{"formula": "GaB2NP2", "sg": "P3m1", "case": "on the lattice of GaB2NAs2", "xc": "DFT (r2SCAN)", "arithmetic mean of the Voigt and Reuss shear moduli [GPa]": 118.6, "Hill Young's modulus E_H [GPa]": 258.6, "elastic constant C11 [GPa]": 277.3, "elastic constant C12 [GPa]": 20.44, "elastic constant C13 [GPa]": 13.82}
{"formula": "ordered In0.4Al0.6P", "sg": "R3m", "xc": "GFN1-xTB (tight binding)", "arithmetic mean of the Voigt and Reuss shear moduli [GPa]": 30.37, "Hill Young's modulus E_H [GPa]": 79.38, "elastic constant C11 [GPa]": 113.3, "elastic constant C12 [GPa]": 48.43, "elastic constant C13 [GPa]": 41.98, "elastic constant C33 [GPa]": 126.1}
{"formula": "Ca3NbAu4", "sg": "P4/mmm", "xc": "DFT-PBEsol", "calculated bandgap [eV]": 0.0}
{"formula": "CuTlO2", "sg": "P-4m2", "xc": "RPA@r2SCAN", "enthalpy of formation [eV atom⁻¹]": -0.5}